At the DD-r2SCANH level, SrBiBS4 (No. 12) (under biaxial strain of -2.4% in the (100) plane) shows a computed minimum direct band gap of 2.908 eV. According to MACE-MPA-0 (machine-learned potential), PdAu2InSb (P3m1) (remark: doubtful: it relaxed to a cell whose proportions differ from the given one's by over 8%) has a c11 of 90.25 GPa, a c12 of 77.43 GPa, a c13 of 74.23 GPa, a c33 of 73.30 GPa and a c44 of 22.65 GPa.